Calculated properties

We ran r2SCAN+rVV10 on GaSiAsS (P3m1) (at 600 K) and found that its 50% quantile of the κL-weighted phonon frequency distribution is 71 1/cm and its 90% quantile of the κL-weighted phonon frequency distribution is 132 1/cm.
When electrons in the conduction band of TiNb₃O₆ (R-3) is calculated with r2SCAN+U+SOC (remark: The undoped crystal's own electrons and holes change the coefficient by 10 μV/K or more up to 10¹⁸ per cm³ at 600 K and up to 10²⁰ at 900 K, and the second set's often at heavier doping and lower temperature too. Those values, of which some even have their sign reversed, hang on the gap, and on giving electrons and holes the same relaxation time. HSE06 gives these bands a gap of 1.36 eV), the thermopower at 900 K for a doping level of 1e+18 cm⁻³ is 79 μV K⁻¹, the thermopower at 900 K for a doping level of 1e+19 cm⁻³ is -101 μV K⁻¹, the thermopower at 900 K for a doping level of 1e+20 cm⁻³ is -361 μV K⁻¹ and the thermopower at 900 K for a doping level of 1e+21 cm⁻³ is -178 μV K⁻¹.